{"compound": "PrScSi", "space_group": "I4/mmm", "method": "r²SCAN", "remark": "metallic, and in good metals electrons carry most of the heat", "Pugh's ductility index (B/G)": 1.47, "longitudinal wave velocity [km s⁻¹]": 5.31, "transverse sound velocity [km s⁻¹]": 3.17, "average speed of sound [km s⁻¹]": 3.51, "Debye temperature (ΘD) [K]": 357, "κ_min [W/(m K)]": 0.76}
{"compound": "LaPb2NaS4", "space_group": "No. 139", "method": "r2SCAN shifted to the HSE06 gap+SOC", "calculated absorption onset relative to the band gap [eV]": 0.12, "lowest photon energy with direct absorption coefficient α_dir ≥ 10 μm⁻¹ [eV]": 1.73, "linear absorption coefficient (direct transitions, 589 nm) [per μm]": 20, "theoretical maximum power conversion efficiency of a 0.5 μm thick solar cell from direct absorption [%]": 19.4}
{"compound": "Ag5LuF8", "space_group": "No. 82", "method": "r2SCAN shifted to the HSE06 gap", "refractive index in the long-wavelength limit": 1.80, "electronic dielectric constant": 3.25, "real refractive index (589 nm)": 1.84, "long-wavelength Δn": 0.005, "birefringence at 589 nm": 0.010, "lowest photon energy with direct absorption coefficient α_dir ≥ 1 μm⁻¹ [eV]": 3.21}
{"compound": "SrO", "space_group": "No. 194", "method": "r²SCAN", "formation energy relative to the convex hull [meV per atom]": 37, "atomisation energy per atom [eV per atom]": 5.26, "D_calc [g/cm³]": 5.03, "observed": "SrO (cubic, Fm-3m): cohesive energy 5.2008 eV per atom (0 K), density 4.99 g/cm³ (single crystal, 300 K)"}
{"compound": "Zn2Cu6Pt", "space_group": "No. 12", "method": "r²SCAN", "calculated E_gap [eV]": 0.00}
{"compound": "MnCa3O4", "space_group": "No. 47", "method": "r2SCAN+U", "mean atomic spin moment of manganese including its induced spin density [μB]": 5}
{"compound": "W2EuKO8", "space_group": "No. 15", "method": "r²SCAN", "formation energy per atom [eV per atom]": -2.62}
{"compound": "C18H30N4O8S2", "space_group": "No. 2", "method": "r2SCAN+rVV10", "V/N [A^3/atom]": 8.9}
{"compound": "In2AgLa", "space_group": "No. 63", "method": "r²SCAN", "V/N [A^3/atom]": 26.2}
{"compound": "CuTaF6", "space_group": "I4/m", "method": "r²SCAN", "D_calc [g/cm³]": 4.61}
{"compound": "Zn2CsHP2O8", "space_group": "No. 64", "method": "r²SCAN", "energy offset between the first and second valence bands [eV]": 0.00}
{"compound": "CoSeI", "space_group": "No. 59", "method": "r2SCAN+rVV10", "principal EFG component Vzz at the Co site [×10²¹ V/m²]": -2.05, "asymmetry parameter of the electric field gradient at Co": 0.21, "magnitude of the Co quadrupole coupling constant [MHz]": 20.8, "Co NQR frequency ν_NQR (highest line) [MHz]": 4.43, "principal EFG component Vzz at the Se site [×10²¹ V/m²]": 6.89, "asymmetry parameter of the electric field gradient at Se": 0.98}
{"compound": "InAgGe2O6", "space_group": "No. 15", "method": "r²SCAN", "energy offset between the first and second valence bands [eV]": 0.05}
{"compound": "Mg5Bi", "space_group": "Pmmn", "method": "r²SCAN", "CIELAB lightness L*": 91, "a* (CIELAB colour)": 0.00, "b* value": 1, "metric chroma C*ab": 1}
{"compound": "Zn4Ag3Ca2", "space_group": "No. 69", "method": "r²SCAN", "imaginary part of the interband dielectric function at 0.5 eV": 133, "imaginary part of the interband dielectric function at 0.75 eV": 81, "imaginary part of the interband dielectric function at 1 eV": 45, "imaginary part of the interband dielectric function at 1.25 eV": 29, "imaginary part of the interband dielectric function at 1.5 eV": 20, "imaginary part of the interband dielectric function at 2 eV": 10}
{"compound": "Pd9Fe2V", "space_group": "No. 123", "method": "r²SCAN", "number of electrons in occupied 3d states per V atom": 3.6, "occupied V 3d band center relative to the Fermi level [eV]": -1.90, "number of electrons in occupied 3d states per Fe atom": 6.3, "occupied Fe 3d band center relative to the Fermi level [eV]": -4.13, "number of electrons in occupied 4d states per Pd atom": 9.3, "occupied Pd 4d band center relative to the Fermi level [eV]": -2.98}